Calculated properties

With r²SCAN+rVV10, we obtain for one Br atom on free-standing graphene with a divacancy rebuilt as three pentagons and three heptagons (remark: r2SCAN+rVV10 missed the one such barrier measured; bonds of the sheet break open; the atom probably desorbs more easily than it passes) a ΔE‡ for passage through the sheet (from the landing site) of 8.67 eV. With r²SCAN+rVV10, we obtain for Ga adatom on a free-standing 1T-HfSe2 monolayer with a nearest-neighbour Se divacancy across the layer, one vacancy in the top and one in the bottom face (remark: not checked against measurements; may not be converged; the empty opening is metastable; assumes that the spin changes freely; leaving the opening costs more) an Eb for penetration through the sheet, from the landing site of 0.14 eV.